Calculations on Ti3TaNb2W3Al3 (Imm2, No. 44) with r2SCAN (remark: without LO-TO splitting) yield a highest zone-center phonon frequency of 345 cm⁻¹.
With PBEsol, we obtain for Ba2CuO3 (Immm, No. 71) ((001) in-plane biaxial strain of +1.5%) (remark: without LO-TO splitting) a highest zone-center phonon frequency of 490 cm⁻¹.